Computed values

formula & space group & theory & calculated density [g/cc] & formation energy with respect to competing phases [meV atom⁻¹] \\
\hline
Rb18La5TiSb12O36 & C2/m & DFT-HSE06 & 4.70 & 31 \\